First-principles data

At the r2SCAN meta-GGA level, AlNbB (Cmcm) shows a volumetric mass density of 5.73 g cm⁻³, an energy above the lowest-energy combination of other phases of 84 meV/atom, an energy of cohesion of 5.99 eV per atom and a DOS at E_F of 0.38 per eV per atom.

According to r2SCAN meta-GGA, SnRb2Te3 (C2/m) has a volumetric mass density of 4.08 g cm⁻³, an energy above the lowest-energy combination of other phases of 11 meV/atom and an energy of cohesion of 2.77 eV per atom.

At the r2SCAN+U level, CoKO2 (Pna2_1) shows a volumetric mass density of 3.54 g cm⁻³. Experimentally, CoKO2 (tetragonal, P4/nmm) has a density of 3.65 g/cm³ (powder, directly measured, not X-ray density).

According to r2SCAN+rVV10, InHg2CuTe4 (I-42m) has a volumetric mass density of 7.03 g cm⁻³, an energy of cohesion of 2.53 eV per atom and a DOS at E_F of 0.002 per eV per atom.

According to r2SCAN meta-GGA, Ba2(ClO4)Cl3 (Pmn21) has a volumetric mass density of 3.60 g cm⁻³, an energy above the lowest-energy combination of other phases of 37 meV/atom and an energy of cohesion of 3.81 eV per atom.

According to r2SCAN meta-GGA, PrBS3 (C2/c) has a volumetric mass density of 3.54 g cm⁻³.

According to r2SCAN meta-GGA, Mn4Cu3LaO12 (P1) has a volumetric mass density of 5.67 g cm⁻³, an energy above the lowest-energy combination of other phases of 40 meV/atom and an energy of cohesion of 5.00 eV per atom.

According to r2SCAN meta-GGA, CsCl-type MnV has a volumetric mass density of 6.68 g cm⁻³, an energy above the lowest-energy combination of other phases of -57 meV/atom, an energy of cohesion of 4.17 eV per atom and a DOS at E_F of 0.62 per eV per atom.

According to r2SCAN meta-GGA, GdNb2Mo2H4 (I4/mmm) has a volumetric mass density of 8.40 g cm⁻³, an energy of cohesion of 4.45 eV per atom and a DOS at E_F of 0.418 per eV per atom.

According to DFT (PBE), V2OSe2 (I4/mmm) has a volumetric mass density of 4.42 g cm⁻³, an energy above the lowest-energy combination of other phases of 11 meV/atom, an energy of cohesion of 5.06 eV per atom and a DOS at E_F of 0.87 per eV per atom.

According to r2SCAN+rVV10, EuLiSb (P-6m2) has a volumetric mass density of 5.84 g cm⁻³, an energy above the lowest-energy combination of other phases of 119 meV/atom, an energy of cohesion of 3.27 eV per atom and a DOS at E_F of 0.56 per eV per atom.

According to r2SCAN meta-GGA, rhombohedral CsGeBr3 (R3m) has a volumetric mass density of 4.03 g cm⁻³ and an energy of cohesion of 2.95 eV per atom.

According to r2SCAN meta-GGA, AlAuZr (F-43m) has a volumetric mass density of 8.42 g cm⁻³, an energy above the lowest-energy combination of other phases of 30 meV/atom and an energy of cohesion of 4.88 eV per atom.

At the r2SCAN meta-GGA level, RuSi4P4 (P2_1) shows a volumetric mass density of 3.68 g cm⁻³, an energy above the lowest-energy combination of other phases of 86 meV/atom and an energy of cohesion of 4.60 eV per atom.

According to r2SCAN meta-GGA, Sr2SiO4 (P-3m1) has a volumetric mass density of 4.29 g cm⁻³, an energy above the lowest-energy combination of other phases of 109 meV/atom and an energy of cohesion of 5.99 eV per atom. Experimentally, Sr2SiO4 (phase not stated) has a density of 4.5 g/cm³.

According to r2SCAN+rVV10, SbAs2Te3I3 (C2/m) has a volumetric mass density of 5.76 g cm⁻³, an energy above the lowest-energy combination of other phases of 6 meV/atom and an energy of cohesion of 2.48 eV per atom.

According to r2SCAN meta-GGA, LiIO4 (P2_1/c) has a volumetric mass density of 4.93 g cm⁻³, an energy above the lowest-energy combination of other phases of 121 meV/atom and an energy of cohesion of 3.08 eV per atom.

According to r2SCAN+U+rVV10, VOBr2 (C2/c) has a volumetric mass density of 3.98 g cm⁻³ and an energy above the lowest-energy combination of other phases of 105 meV/atom.

According to r2SCAN meta-GGA, BiAgCs2Br6 double perovskite has a volumetric mass density of 4.83 g cm⁻³, an energy above the lowest-energy combination of other phases of -10 meV/atom and an energy of cohesion of 2.76 eV per atom.

At the r2SCAN meta-GGA level, NaBF4 (I-42m) shows a volumetric mass density of 2.64 g cm⁻³ and an energy of cohesion of 4.97 eV per atom. Experimentally, NaBF4 (phase not stated) has a density of 2.47 g/cm³ (298 K, orthorhombic crystals).

At the r2SCAN+rVV10 level, Na2Si5B50O18 (P1) shows a volumetric mass density of 2.63 g cm⁻³, an energy above the lowest-energy combination of other phases of 55 meV/atom and an energy of cohesion of 6.39 eV per atom.

At the r2SCANh level, NaSr2LaTi4O12 (P-42m) shows a volumetric mass density of 5.14 g cm⁻³.

At the r2SCAN+rVV10 level, LaSrNI2 (C2/m) shows a volumetric mass density of 5.10 g cm⁻³, an energy above the lowest-energy combination of other phases of 44 meV/atom and an energy of cohesion of 4.53 eV per atom.

At the r2SCAN meta-GGA level, HfPdF6 (R-3) shows a volumetric mass density of 5.44 g cm⁻³, an energy above the lowest-energy combination of other phases of 35 meV/atom and an energy of cohesion of 5.01 eV per atom.